First-principles data

With r²SCAN+rVV10, from the optical spectrum, we obtain for Hf₂N₃Sn (space group No. 166) a ħω_p (Drude) of 4.42 eV.
Calculations on LiCu4As (space group Cmcm) with r²SCAN+rVV10, from the optical spectrum yield a ħω_p (Drude) of 4.94 eV.
With r²SCAN, from the optical spectrum, we obtain for As₂CaLuNi₂ (space group No. 194) a ħω_p (Drude) of 3.72 eV.
With r²SCAN, from the optical spectrum, we obtain for Lu₄S₅ (space group No. 87) a ħω_p (Drude) of 4.35 eV.
With PBEsol, from the optical spectrum, we obtain for RhIrO4 (space group P21/c) (wavelength: 633, thickness: 200) a ħω_p (Drude) of 3.35 eV.
With PBEsol, from the optical spectrum, we obtain for LuRh₆Th (space group No. 225) (wavelength: 633, thickness: 10) a ħω_p (Drude) of 5.48 eV.
With r²SCAN, from the optical spectrum, we obtain for TlSb (space group Fm-3m) (wavelength: 633, thickness: 10) a ħω_p (Drude) of 8.68 eV.
With r²SCAN, from the optical spectrum, we obtain for PbNb3S6 (space group P63/mcm) a ħω_p (Drude) of 2.15 eV.